monoclinic Pt₂SiGe₂ (#8); r2SCAN meta-GGA; density of states within about 0.2 eV of the Fermi level: 0.287 states/eV per atom
rhombohedral CdAlF₆ (#148); HSE06 hybrid DFT; density of states within about 0.2 eV of the Fermi level: 0.639 states/eV per atom
tetragonal AgZnGaAl₂ (#107), in the MgZnGaAl₂ lattice; SCAN; density of states within about 0.2 eV of the Fermi level: 0.286 states/eV per atom
hexagonal YTiNi₄Ga₂ (#187); SOGGA; density of states within about 0.2 eV of the Fermi level: 0.741 states/eV per atom
cubic K₂NaAgF₆ (#225); r2SCAN meta-GGA (remark: doubtful: a missing or small moment may come from starting with too little spin, or none); density of states within about 0.2 eV of the Fermi level: 0.908 states/eV per atom
LaCuAl2Ga (I4mm), +3% biaxial strain in the (001) plane, other dimensions held; HSE06 hybrid DFT; density of states within about 0.2 eV of the Fermi level: 0.251 states/eV per atom; energy relative to the unstrained cell: 20.34 meV/atom; mean in-plane stress, positive in tension: 5.113 GPa
tetragonal LaCu₄Zn₂ (#139); rMS-RPBEl; density of states within about 0.2 eV of the Fermi level: 0.421 states/eV per atom
MgLaCu2 (P63/mmc); AM05; density of states within about 0.2 eV of the Fermi level: 0.746 states/eV per atom
cubic Ti₇InN₂ (#225); HSE06 hybrid DFT; density of states within about 0.2 eV of the Fermi level: 0.889 states/eV per atom
tetragonal V₂CuSi (#123), in the V₂CuAl lattice; r2SCAN meta-GGA; density of states within about 0.2 eV of the Fermi level: 0.507 states/eV per atom; Drude plasma energy (mean over directions): 4.723 eV; Drude plasma energy (in the basal plane): 5.081 eV; Drude plasma energy (along c): 3.910 eV; resistivity times mean free path, ρλ (mean over directions): 11.40 10⁻¹⁶ Ω m²; resistivity times mean free path, ρλ (in the basal plane): 10.03 10⁻¹⁶ Ω m²
In4BP4Sb (R3m), at 3 GPa; r2SCAN meta-GGA (remark: doubtful); density of states within about 0.2 eV of the Fermi level: 0.088 states/eV per atom
FeCr2SnO6 (R3); PBEsol+SOC; density of states within about 0.2 eV of the Fermi level: 0.510 states/eV per atom; largest spin moment on one atom: 3.525 μB; largest orbital moment on one atom, in size: 0.108 μB
CaZrIr2 (P4/mmm), -3% biaxial strain in the (001) plane; r2SCAN+SOC; density of states within about 0.2 eV of the Fermi level: 0.340 states/eV per atom; energy relative to the unstrained cell: 27.27 meV/atom; mean in-plane stress, positive in tension: -7.324 GPa
Ir7In (Fm-3m); HSE06 hybrid DFT (remark: doubtful); density of states within about 0.2 eV of the Fermi level: 0.720 states/eV per atom
tetragonal ZrAu₂Ga (#139); r2SCAN meta-GGA; density of states within about 0.2 eV of the Fermi level: 0.422 states/eV per atom; mean Fermi velocity: 6.370 10⁵ m/s; Drude plasma energy (mean over directions): 5.357 eV; Drude plasma energy (in the basal plane): 4.953 eV; Drude plasma energy (along c): 6.084 eV; resistivity times mean free path, ρλ (mean over directions): 12.00 10⁻¹⁶ Ω m²
rhombohedral In₃Al₂N₂As₃ (#160); DFT-LDA; density of states within about 0.2 eV of the Fermi level: 0.076 states/eV per atom
tetragonal Ir₂PdAl₃ (#123); r2SCAN+SOC; density of states within about 0.2 eV of the Fermi level: 0.172 states/eV per atom
tetragonal BeZnGe₂Bi₄ (#82); HSE06 hybrid DFT; density of states within about 0.2 eV of the Fermi level: 0.028 states/eV per atom
tetragonal SrIrFeB₂ (#119); vdW-DF; density of states within about 0.2 eV of the Fermi level: 0.647 states/eV per atom; spin polarisation near the Fermi level: -62.81 %; largest spin moment on one atom: 0.891 μB
tetragonal Ni₂AgIn (#123); OFR2; density of states within about 0.2 eV of the Fermi level: 0.309 states/eV per atom
trigonal HfV₂SiC₄ (#156), in the HfCr₂SiC₄ lattice; r2SCAN meta-GGA; density of states within about 0.2 eV of the Fermi level: 0.516 states/eV per atom
monoclinic Sn₅C₄Ge (#8); r2SCAN meta-GGA; density of states within about 0.2 eV of the Fermi level: 0.041 states/eV per atom
tetragonal ScZrNi₂ (#123); DFT (PBEsol); density of states within about 0.2 eV of the Fermi level: 0.964 states/eV per atom; mean Fermi velocity: 3.849 10⁵ m/s; shear modulus (Hill average): 43.48 GPa; Young's modulus (Hill average): 116.7 GPa; elastic constant C11: 172.7 GPa; elastic constant C12: 90.94 GPa
orthorhombic GeNb₃C₃Sn (#25), +1% (001) biaxial strain; r2SCAN-L; density of states within about 0.2 eV of the Fermi level: 0.501 states/eV per atom